cobalt disilicide [Fm-3m], one excess Ge atom, on a Co site, having kicked out the Co atom / RPBE (remark: not checked against measurements; probably only metastable against splitting into two defects) / formation energy relative to that of Ge's most stable site (extreme Co-rich limit, where a native defect costs no energy): 1.46 eV / formation energy relative to that of Ge's most stable site (extreme Si-rich limit, where a native defect costs no energy): 1.15 eV / formation energy relative to that of Ge's most stable site (chemical potentials midway between their two extremes): 1.23 eV